Crystal  System  Theory  Remark  Result
helium–lead neutral-atom pair in isolation  lowest-energy electronic solution found, vs. two non-interacting atoms  scalar-relativistic Hartree-Fock  not checked against measurements; lacks spin-orbit coupling, which matters here  interatomic potential at 2 Å 0.668 eV; interatomic potential at 2.2 Å 0.330 eV; interatomic potential at 2.4 Å 0.162 eV; interatomic potential at 2.6 Å 0.078 eV
rubidium–lead neutral-atom pair in isolation  lowest-energy electronic solution found, vs. two non-interacting atoms  scalar-relativistic PBE0  not checked against measurements; lacks spin-orbit coupling, which matters here  interatomic potential at 1.1 Å 183.1 eV; interatomic potential at 1.2 Å 123.4 eV; interatomic potential at 1.3 Å 84.65 eV; interatomic potential at 1.4 Å 58.82 eV; interatomic potential at 1.5 Å 41.22 eV; interatomic potential at 1.6 Å 29.06 eV
an isolated pair of neutral C and Bi atoms  lowest electronic state found, relative to the separate atoms  scalar-relativistic MP2  not checked against measurements; lacks spin-orbit coupling, which matters here  interatomic potential at 0.8 Å 169.9 eV; interatomic potential at 0.9 Å 106.2 eV; interatomic potential at 1 Å 67.05 eV; interatomic potential at 1.1 Å 41.93 eV; interatomic potential at 1.2 Å 25.43 eV; interatomic potential at 1.3 Å 14.55 eV
cesium–hafnium neutral-atom pair in isolation  lowest-energy electronic solution found, vs. two non-interacting atoms  scalar-relativistic PBE0  not checked against measurements; lacks spin-orbit coupling, which matters here  interatomic potential at 2 Å 7.047 eV; interatomic potential at 2.2 Å 3.212 eV; interatomic potential at 2.4 Å 1.364 eV; interatomic potential at 2.6 Å 0.443 eV; interatomic potential at 2.8 Å -0.038 eV; interatomic potential at 3 Å -0.286 eV
sulfur–rhodium neutral-atom pair in isolation  lowest-energy electronic solution found, vs. two non-interacting atoms  scalar-relativistic r²SCAN  not checked against measurements  interatomic potential at 1.2 Å 34.95 eV; interatomic potential at 1.3 Å 20.10 eV; interatomic potential at 1.4 Å 10.71 eV; interatomic potential at 1.5 Å 4.702 eV; interatomic potential at 1.6 Å 0.869 eV; interatomic potential at 1.8 Å -2.888 eV
helium–cobalt neutral-atom pair in isolation  lowest-energy electronic solution found, vs. two non-interacting atoms  scalar-relativistic CCSD(T)  not checked against measurements  interatomic potential at 1.2 Å 3.590 eV; interatomic potential at 1.3 Å 2.502 eV; interatomic potential at 1.4 Å 1.895 eV; interatomic potential at 1.5 Å 1.492 eV; interatomic potential at 1.6 Å 1.227 eV; interatomic potential at 2 Å 0.682 eV
carbon–tungsten neutral-atom pair in isolation  lowest-energy electronic solution found, vs. two non-interacting atoms  scalar-relativistic LDA  not checked against measurements  interatomic potential at 0.2 Å 7052.5 eV; interatomic potential at 0.25 Å 4291.8 eV; interatomic potential at 0.3 Å 2794.5 eV; interatomic potential at 0.35 Å 1884.2 eV; interatomic potential at 0.4 Å 1301.8 eV; interatomic potential at 0.45 Å 922.5 eV
an isolated pair of neutral Ca and Ir atoms  lowest electronic state found, relative to the separate atoms  scalar-relativistic MP2  not checked against measurements  interatomic potential at 0.8 Å 384.8 eV; interatomic potential at 0.9 Å 228.5 eV
an isolated pair of neutral Rb and Ag atoms  lowest electronic state found, relative to the separate atoms  scalar-relativistic MP2  not checked against measurements  interatomic potential at 0.45 Å 3531.3 eV; interatomic potential at 0.5 Å 2545.6 eV; interatomic potential at 0.6 Å 1439.0 eV; interatomic potential at 0.7 Å 869.2 eV; interatomic potential at 0.8 Å 531.5 eV; interatomic potential at 0.9 Å 323.0 eV
arsenic–zirconium neutral-atom pair in isolation  lowest-energy electronic solution found, vs. two non-interacting atoms  scalar-relativistic CCSD(T)  not checked against measurements  interatomic potential at 1.5 Å 18.74 eV; interatomic potential at 1.6 Å 11.15 eV; interatomic potential at 1.8 Å 2.195 eV; interatomic potential at 2 Å -1.741 eV; interatomic potential at 2.2 Å -3.018 eV
an isolated pair of neutral B and Ir atoms  lowest electronic state found, relative to the separate atoms  scalar-relativistic CCSD(T)  not checked against measurements; lacks spin-orbit coupling, which matters here  interatomic potential at 0.7 Å 192.7 eV; interatomic potential at 0.8 Å 112.7 eV; interatomic potential at 0.9 Å 64.99 eV; interatomic potential at 1 Å 35.97 eV; interatomic potential at 1.1 Å 18.79 eV; interatomic potential at 1.2 Å 8.468 eV
xenon–barium neutral-atom pair in isolation  lowest-energy electronic solution found, vs. two non-interacting atoms  scalar-relativistic CCSD(T)  not checked against measurements  interatomic potential at 1.5 Å 73.25 eV; interatomic potential at 1.6 Å 54.71 eV; interatomic potential at 1.8 Å 29.50 eV; interatomic potential at 2 Å 16.06 eV; interatomic potential at 2.2 Å 8.810 eV; interatomic potential at 2.4 Å 4.834 eV
neon–indium neutral-atom pair in isolation  lowest-energy electronic solution found, vs. two non-interacting atoms  scalar-relativistic r²SCAN  not checked against measurements  interatomic potential at 0.5 Å 973.0 eV; interatomic potential at 0.6 Å 549.5 eV; interatomic potential at 0.7 Å 329.2 eV; interatomic potential at 0.8 Å 207.7 eV; interatomic potential at 0.9 Å 135.5 eV; interatomic potential at 1 Å 88.18 eV
tungsten–lead neutral-atom pair in isolation  lowest-energy electronic solution found, vs. two non-interacting atoms  scalar-relativistic LDA  not checked against measurements; lacks spin-orbit coupling, which matters here  interatomic potential at 1.2 Å 143.0 eV; interatomic potential at 1.3 Å 93.78 eV; interatomic potential at 1.4 Å 61.46 eV; interatomic potential at 1.5 Å 39.63 eV; interatomic potential at 1.6 Å 25.15 eV; interatomic potential at 1.8 Å 9.151 eV
argon–strontium neutral-atom pair in isolation  lowest-energy electronic solution found, vs. two non-interacting atoms  scalar-relativistic PBE0  not checked against measurements  interatomic potential at 0.6 Å 740.9 eV; interatomic potential at 0.7 Å 467.6 eV; interatomic potential at 0.8 Å 309.7 eV; interatomic potential at 0.9 Å 208.2 eV; interatomic potential at 1 Å 140.5 eV; interatomic potential at 1.1 Å 96.77 eV
boron–molybdenum neutral-atom pair in isolation  lowest-energy electronic solution found, vs. two non-interacting atoms  scalar-relativistic r²SCAN  not checked against measurements  interatomic potential at 0.125 Å 9730.7 eV; interatomic potential at 0.15 Å 7029.3 eV; interatomic potential at 0.2 Å 4114.2 eV; interatomic potential at 0.25 Å 2669.4 eV; interatomic potential at 0.3 Å 1794.4 eV; interatomic potential at 0.35 Å 1230.0 eV